| Compound | Space group | Case | Theory | Remark | Result |
|---|---|---|---|---|---|
| bulk solid phase of La2O3 | P-3m1 | etch reaction 1/2 La2O3(s) + 3 HCl(g) + TMEDA(g) → LaCl3(TMEDA)(g) + 1.5 H2O(g) (TMEDA = tetramethylethylenediamine) | ωB97M-V//r²SCAN+rVV10 | only r2SCAN+rVV10 has a lab check's verdict | overall reaction energy per atom removed -1.66 eV |
| V_O–N complex near the a-HfO2/a-SiO2 interface | - | 2.0 Å into the a-HfO2 from interface 1 | HISS | one site in one model; the defect moves or rebonds away from this site; a lower structure may be missing; not checked against measurements | energy of reaction for passivation, atoms referenced to N2 molecules, Fermi energy at midgap of a-HfO2 (negative = exothermic) 0.17 eV; reaction energy for passivating the defect with NH3 and liberating 3/2 H2, Fermi level at the middle of the amorphous HfO2 band gap (exothermic negative) 1.40 eV |